* uncovered monoclinic ZrO2 (-111), ligand transfer O* + COCl2 → O-COCl* + Cl*, which hands Cl to a top Zr atom (originally bonded to 6 O), 1.33 nm² cell: rev-vdW-DF2//r2SCAN+rVV10 (remark: not checked against measurements) adsorption energy before reaction (negative if bound) -0.70 eV, reaction energy (from the separated reactants to the product) -2.51 eV
* β-phase Si3N4 (0001) surface functionalized with NH2 at 6.0 groups/nm² and NH at 6.0 groups/nm², etch step (*N)2(*NH)SiF + HF(g) → (*N)2SiF2···*NH2 (HF adding across the Si-N back bond (to *NH); biaxially strained by +2%), 1.56 nm² cell: HSE06-D3(BJ)//r2SCAN+rVV10 with a CCSD(T) cluster correction (remark: not checked against measurements) adsorption energy before reaction (negative if bound) -0.72 eV
* hydroxylated α-Al2O3(0001), with 15.3 bridging OH per nm², reaction O-Al(iBu)2* + H2O → O-Al(iBu)(OH)* + isobutane (co-reactant's ligand exchange; following O-H* + Al(iBu)3 → O-Al(iBu)2* + isobutane; the grafted Al is bonded to one O and one OH of the surface), 1.37 nm² cell: HSE06-D3(BJ)//r2SCAN+rVV10 (remark: not checked against measurements) adsorption energy before reaction (negative if bound) -0.68 eV, reaction energy (from the separated reactants to the separated products) -1.60 eV, reaction energy (from the separated reactants to the adsorbed products, before desorption) -2.07 eV, desorption energy of the gaseous product 0.47 eV
* α-cristobalite SiO2(101) with 4.9 single silanols per nm², reaction O-SiH3* + AcOH → O-SiH2(OAc)* + H2 (co-reactant's ligand exchange; following O-H* + SiH3(NiPr2) → O-SiH3* + HNiPr2; the grafted Si is bonded to one O of the surface), 1.63 nm² cell: rev-vdW-DF2//r2SCAN+rVV10 (remark: not checked against measurements) adsorption energy before reaction (negative if bound) -0.82 eV, reaction energy (from the separated reactants to the separated products) -1.09 eV, reaction energy (from the separated reactants to the separated products, at the best site found) -1.33 eV, reaction energy (from the separated reactants to the adsorbed products, before desorption) -1.13 eV, desorption energy of the gaseous product 0.04 eV
* bare Ge(100), with buckled dimers (p(2×2)), reaction GaMe3 → GaMe2* + Me* (dissociative adsorption), 1.28 nm² cell: RPBE//r2SCAN+rVV10 (remark: not checked against measurements) adsorption energy before reaction (negative if bound) 0.57 eV, reaction energy (from the separated reactants to the product) -0.98 eV, reaction energy (from the separated reactants to the product, at the best site found) -0.95 eV
* (100) HfF4 surface, ligand transfer F* + Al(C2H5)3 → C2H5* + AlF(C2H5)2, which hands C2H5 to a top Hf atom (originally bonded to 6 F), 1.52 nm² cell: RPBE//r2SCAN+rVV10 (remark: not checked against measurements) adsorption energy before reaction (negative if bound) 0.21 eV, reaction energy (from the separated reactants to the separated products) 0.33 eV, reaction energy (from the separated reactants to the adsorbed products, before desorption) -0.17 eV, desorption energy of the gaseous product 0.50 eV, reaction energy (from the separated reactants to the separated products, in the surface's lowest form found) 0.46 eV
* diamond(100)-(2×1), with one H on each dimer atom, etch step (*C)2(*CH)CH + H(g) → (*C)(*CH)CH2 + *C• (H• breaking the C-C back bond), 1.01 nm² cell: ωB97M-V//r2SCAN+rVV10 (remark: not checked against measurements) adsorption energy before reaction (negative if bound) 0.07 eV, reaction energy (from the separated reactants to the product) 0.76 eV
* clean AlSb(110), reaction GaCl3(g) → GaCl2* + Cl* (dissociative adsorption; GaCl2 goes to the Sb atom and Cl to the Al atom) at two bonded surface atoms (bare Al and bare Sb), 1.61 nm² cell: RPBE//r2SCAN+rVV10 (remark: not checked against measurements) adsorption energy before reaction (negative if bound) -1.38 eV